According to r²SCAN, ordered Sc0.25Ga0.5Al0.25N (space group Pm) (at p = 4 GPa) has a lattice constant a of 5.169 Å, a length of lattice vector b of 3.223 Å, a c-axis lattice parameter of 5.599 Å, a D_calc of 4.761 g/cm³, an average nearest-neighbor distance of 1.919 Å and a minimum first-shell coordination distance d_min of Ga of 1.907 Å.
According to HSE06+D3, silicon diselenide (SiSe2) (space group Ibam) ([100] axis strained uniaxially by -0.75%) has a distance from Si to its farthest first-shell neighbor of 2.275 Å.